First-principles data

fluorite-type nickel disilicide, at 10 GPa
functional: GGA-PBE
D(E) averaged from about 0.2 eV below to about 0.2 eV above E_F: 0.291 states/eV per atom
average band velocity magnitude at E_F: 6.421 10⁵ m/s